Simulation summary

At the rev-vdW-DF2 level, the reaction ZrF4* + AlH3* → AlH3F* + ZrF3* on Al-terminated D023-ZrAl3(110) shows a zirconium-fluorine distance in the activated complex (bond being broken) of 2.68 Å, a r(F···Al) of the newly forming bond in the transition structure of 2.23 Å, a rigid-slab imaginary frequency at the first-order saddle point, given as a positive number of 182 cm-1, a Q_ads^TS (Bader, net) of -2.29 e and a zero-point energy correction to the forward activation energy of -0.02 eV.